Simulation summary

Crystal & Symmetry & System & Functional & Remark & Result \\
\hline
clean TiN(100) & - & reaction [C4H7O]* + MoCl5 → Cl* + [C4H7O]MoCl4* at a full inhibitor layer of butanal (bound by butanal → C4H7O* + ½ H2; 5.6 per nm²), A = 1.78 nm², P = 10 Pa & transition-state theory on optB88-vdW//r²SCAN+rVV10 & not checked against measurements; each molecule is taken to wait as the bound ion; from a constrained structure, not a true saddle; the top may be a constrained point on the way into the layer; with estimated vibrations & log10 of the reaction probability at 400 °C -7.4 \\
adsorbate-free Ru(0001) surface & - & ordered monolayer of the thiol C12H10S (R-SH → RS* + ½ H2, R = biphenyl-4-yl), molecules packed at 3.17 per nm², 1 to a cell & rev-vdW-DF2 & this kind of calculation missed its lab check; such tilts were far too large & tilt angle of the tails relative to the surface normal 48 ° \\
homogeneous gas reaction in which CuCl oxidatively adds N$_{2}$H$_{4}$ to afford Cu(NH$_{2}$)$_{2}$Cl & - & - & r²SCAN-D4//ωB97X-D3(BJ) & the same calculation in ωB97M-V missed its lab check on transition metals' reaction enthalpies; spin-contaminated & ΔH$_{r}$(T = 298 K) -108.2 kJ/mol \\
aqueous cleavage of the Si-O bond of Si(OH)3-OCH3 (a cluster model of deposited SiO2) by HF & - & associative attack at 1 molar etchant, with 3 more water molecules included explicitly & ωB97M-V/C-PCM//B3LYP-D4 & this method missed its lab check & free energy of the pre-reaction complex with respect to the isolated reactants at 25 °C 17.4 kJ/mol; free energy of the Si–F bond-forming transition state TS1 relative to the isolated reactants at 25 °C 70.1 kJ/mol; G(first intermediate, adduct) − G(separated reactants) at 25 °C 41.5 kJ/mol; ΔG(TS2, 2 H transfers) vs. separated reactants at 25 °C 49.2 kJ/mol; G$_{rel}$ of intermediate 2 (adduct, 25 °C, reference: reactants at infinite separation) 17.0 kJ/mol; ΔG(TS3, Si–O cleavage) vs. separated reactants at 25 °C 18.0 kJ/mol \\
Si(100)-(2×1), with one H on each dimer atom & - & band of the Si-H stretch of SiH bonded to three Si (2 modes per cell) at the reacting site after the step Si-H* + Si(nPr)Cl3 → Si-Si(nPr)Cl2* + HCl, 1.2 nm² cell & PBEsol & not checked against measurements; the product may have lower forms & per-cell infrared absorption intensity for light polarized normal to the surface 14 km/mol \\
splitting of BH$_{2}$OH* into co-products BH$_{2}$* and OH* on the (111) face of molybdenum & - & - & rev-vdW-DF2 & not checked against measurements & Δ$_{r}$E for separately adsorbed species -0.44 eV \\
ZnCl(a) → Zn(a) + Cl(a) dissociation step on the Ir(111) facet & - & - & RPBE//rev-vdW-DF2 & - & barrier height from the adsorbed reactant to the transition state 0.88 eV \\
Si(001)-(2×1) with no spectator adsorbates around the reaction site & - & reaction H* + H* → H2(g) (recombinative desorption) at neighbouring atoms of two dimers in one row (Si-H and C-H), periodic surface cell, 2.36 nm² & transition-state theory on r²SCAN+rVV10 & this method missed its lab check on barriers; a state with two lone dangling bonds may have a lower, spin-polarized form & log10[k(400 °C)/s⁻¹] -6.9; log10[k(600 °C)/s⁻¹] -2.2; log10[k(800 °C)/s⁻¹] 0.8; log10[k(1000 °C)/s⁻¹] 2.8 \\
the reaction CH2N* → CH2* + N* on Si-terminated tetragonal WSi2(112) & - & - & harmonic transition-state theory on rev-vdW-DF2 & this method missed its lab check on barriers; the surface itself rearranges & log10(k$_{f}$/s⁻¹) at 200 °C 3.2; log10(k$_{f}$/s⁻¹) at 300 °C 4.9; log10(k$_{f}$/s⁻¹) at 400 °C 6.2; log10 of the reverse rate constant in s⁻¹ at 300 °C, per site at unit coverages 0.6 \\
gas-phase reaction Ru(dmpd)2 → Ru(dmpd) + dmpd & - & dmpd: 2,4-dimethylpentadienyl & ωB97M(2)//PBE0-D3(BJ) & not checked against measurements; far from the other functionals & bond dissociation enthalpy at 298 K 521.7 kJ/mol \\
Al (aluminum) & Fm-3m, cubic & O-P pair (interstitial O and P on Al's site), periodic simulation cell of 108 sites & RPBE on rescaled r²SCAN geometries & not checked against measurements; takes r2SCAN's k-mesh correction, which is too large for this functional; only an order of magnitude, with no vibrational entropy & log10 of the equilibrium association constant K = [XY]/([X][Y]) in dilute solution at 100 °C (pair and free-solute concentrations per host atom) 2.7; log10 of the equilibrium association constant K = [XY]/([X][Y]) in dilute solution at 400 °C (pair and free-solute concentrations per host atom) 2.1 \\
near-interface H interstitial at Al$_{2}$O$_{3}$ on GaN(0001) & - & a-Al$_{2}$O$_{3}$/GaN(0001) (Ga face) interface 1, 5.1 Å into the a-Al$_{2}$O$_{3}$, 1 O bonded at q = +1, 1 Al bonded at q = -1 & HISS & one site in one model; a metastable level in HSE06; the H stays a proton, with its electrons on the stack's own atoms; the same calculation in HSE06 missed its lab check & 0/-1 CTL relative to the GaN VBM 1.51 eV \\
the reaction MoN(PF3)2* → Mo(PF3)2* + N* on Mo/N-terminated β-Mo2N(001) & - & - & r²SCAN+rVV10//rev-vdW-DF2 & the same calculation in rev-vdW-DF2 missed its lab check & barrier height from the adsorbed reactant to the transition state 0.37 eV \\
reaction 1/2 [NiCl2]2(g) + 3/4 Si2H6(g) → NiSi(s) + 1/2 SiCl4(g) + 9/4 H2(g) & - & - & ωB97M-V with measured sublimation enthalpies and rev-vdW-DF2's formation energy of the solid & this method missed its lab check & heat of reaction at 298 K (ΔH) -3.49 eV \\
B1 MgO with 8 substitutional Be on the Mg sublattice per 16-formula-unit supercell & - & zero-stress geometry in P1, lowest-energy atomic arrangement found, axes chosen so that a$_{pc}$ ≤ b$_{pc}$ ≤ c$_{pc}$ & PBEsol on r²SCAN+rVV10 geometries & not checked against measurements; the rock-salt cell is probably only metastable; the rock-salt cell is far from its ideal form & site-averaged aa component of the O Born effective charge tensor -1.83 e; mean Born charge of oxygen in the b direction -1.87 e; Born effective charge along c averaged over all O ions -1.88 e \\
gaseous Si(allyl)F3 & - & name: (allyl)trifluorosilane & ωB97M-V//ωB97X-D3(BJ) & not checked against measurements & vertical IE 10.02 eV; adiabatic ionization energy 9.47 eV \\
B-tantalum pentoxide & - & point defect Be$_{\mathrm{Ta}}$ & r²SCAN with HSE06 band edges & a charge may not be stable & ZPL position for electron capture by a center of charge +1 3.31 eV; reorganisation energy λ for electron capture by a centre of charge +1 2.84 eV; ⟨ħω⟩ (e⁻ capture, initial q = +1) 46 meV; Huang–Rhys factor (lower bound) for electron capture in the +1 charge state 62.0; classical ΔE$_{b}$ for nonradiative electron capture at charge +1 0.02 eV \\
gas-phase reaction AsMe2(NCO) → AsMe2 + NCO & - & - & PBE0-D3(BJ) & - & interatomic distance from arsenic to the nitrogen atom of the leaving ligand in the reactant 1.867 Å; total bond order to the leaving ligand (Wiberg-Mayer analysis) 0.78; relaxed stretching force constant of the bond being broken 256 N/m; q$_{Bader}$(leaving ligand) in the reactant -0.63 e; electronic dissociation energy to unrelaxed fragments 352 kJ/mol \\
Y$_{2}$O$_{3}$ (amorphous) & - & reaction Y-O + HF → Y-F + H-O of one molecule with one Y-O bond, for a single typical 2.21 Å bond, target Y 6-fold coordinated by O, leaving O 4-fold by Y at 94°, 106° and 132° to the bond & r²SCAN+rVV10 & a learned potential made the glass & theoretical E$_{g}$ (Γ point, unreacted cell without the molecule) 4.28 eV \\
CHCHCHC* → CCHCHC* + H* on Al/Ni-terminated NiAl(110) & - & - & RPBE//rev-vdW-DF2 & - & barrier height from the adsorbed reactant to the transition state 0.80 eV \\
(100) surface of copper covered by one quarter of a monolayer of chlorine & - & - & r²SCAN+rVV10 & the added element's arrangement is assumed & vacuum work function 4.9 eV \\
HfO$_{2}$:Y (12.5 cat%) in the monoclinic P21/c phase with compensating V_O on 3.12% of sites & - & epitaxially strained to the (111) plane of the polar phase at +2% biaxial strain, in its own lowest-energy orientation, single Hf$_{28}$Y$_{4}$O$_{62}$ SQS & r²SCAN+rVV10 & not checked against measurements & smallest pseudocubic lattice constant 4.999 Å; pseudocubic lattice parameter b$_{pc}$, with a$_{pc}$ ≤ b$_{pc}$ ≤ c$_{pc}$ 5.134 Å; maximum pseudocubic lattice parameter 5.317 Å \\
gas-phase DEA channel SnF$_{2}$(NH$_{2}$) + e⁻ → SnF$_{2}$⁻ + NH$_{2}$ & - & - & PBE0-D3(BJ)//ωB97X-D3(BJ) & not checked against measurements & E$_{th}$ (thermochemical, 0 K) -0.04 eV \\
heavily doped Ge (Fd-3m) with As substituting for 0.781% of the host atoms (3.4×10²⁰ cm⁻³) & - & neutral dopants arranged periodically, fixed undoped r2SCAN cell, without spin-orbit interaction, E$_{c}$ evaluated at L & TASK on r²SCAN geometries & not checked against measurements; the Fermi level is uncertain; the sampled k-points may miss some valleys & Fermi level relative to the conduction band minimum 0.277 eV \\
(101) surface of α-cristobalite SiO$_{2}$ with 4.9 Q³ silanols/nm² & - & band of the rock of CH3 bonded to O (4 modes per cell) at the reacting site after the step O-H* + Si(nPr)(OMe)3 → O-Si(nPr)(OMe)2* + MeOH, supercell cross-section 1.6 nm² & r²SCAN+rVV10 & not checked against measurements; the product may have lower forms & per-cell infrared absorption intensity for light polarized normal to the surface 4.0 km/mol \\
SiF4 adsorbed on hydroxylated monoclinic HfO2(-111), with 2.3 terminal OH, 2.3 bridging OH and 2.3 H2O per nm² & - & coverage 0.76 per nm², intact & HSE06-D3//r²SCAN+rVV10 & not checked against measurements; a bond of the surface opens & adsorbate binding energy E$_{b}$ (more negative = stronger binding) -1.93 eV \\
CaMgSi$_{2}$O$_{6}$ (amorphous) & - & reaction Ca-O + H2O → Ca-OH + H-O of one molecule with one Ca-O bond, at one 2.24 Å bond picked for a low transition state, with the attacked Ca bonded to 5 O, and the leaving O to 1 Si, 1 Mg and 1 Ca at angles of 99° and 107° to the bond & r²SCAN+rVV10 & this method missed its lab check on reaction energies; a learned potential made the glass; other bonds change too; the search is unsure in glasses with a metal; the attacked bond doesn't fully break & ΔG$_{rxn}$ (25 °C, each gas at 1 bar) -0.44 eV; ΔG$_{rxn}$ (400 °C, each gas at 1 bar) 0.22 eV; ΔG$_{rxn}$ (900 °C, each gas at 1 bar) 1.06 eV \\
Ir(CH$_{3}$C(O)CHC(CH$_{2}$)O)(CO)$_{2}$(ad) → Ir(CO)$_{2}$(ad) + CH$_{3}$C(O)CHC(CH$_{2}$)O(ad) on IrAl(110) (Al/Ir termination) & - & - & RPBE//rev-vdW-DF2 & this method puts whole depositions too far uphill & Δ$_{r}$E for separately adsorbed species -0.63 eV \\
isolated slab with 8 metal-atom layers built from bulk P21/c ZrO$_{2}$ in the (011) orientation & - & with 1 × (3 O → 2 N) substitution on each surface per 38 Å² cell & HSE06 on r²SCAN+rVV10 geometries & not checked against measurements; the k-mesh can miss a band edge & average ionization potential of the two surfaces 5.62 eV; electron affinity χ (two-surface average) 1.42 eV; theoretical band gap (counting any surface states) 4.2 eV \\
nickel vacancy defect in the amorphous phase of Ni$_{50}$Zr$_{50}$ & - & sample mean, one value per site & RPBE on r²SCAN geometries & not checked against measurements; a learned potential made the glass; only 2 sites gave a value; sites were chosen for an easy hop of the host's atom & vacancy migration energy by exchange with an adjacent Ni atom 0.40 eV \\
an O vacancy near the interface of amorphous ZrO2 on amorphous SiO2 & - & 3.1 Å into the amorphous SiO2 from interface 1, at a site bonded to 2 Si & HSE06 & one site in one model & net spin magnetic moment in charge state 0 0.00 μ_B; nearest Si–Si spacing across the vacancy for q = 0 2.58 Å \\
amorphous Ga-Zn oxide (Ga:Zn = 2:1) & - & O atom (bonded to 1 Ga and 2 Zn; 3.32 Å from the defect) at an O vacancy (charge 0; the missing O was bonded to 3 Ga; nearest metals Ga at 1.4 Å, Ga at 1.6 Å, Ga at 2.3 Å, Ga at 3.4 Å and Zn at 3.4 Å) & r²SCAN & such values missed their lab check; a learned potential made the glass; the sign means little, as η is near 1 & ¹⁷O quadrupole coupling constant (C_Q) -3.99 MHz; EFG asymmetry parameter η 0.93 \\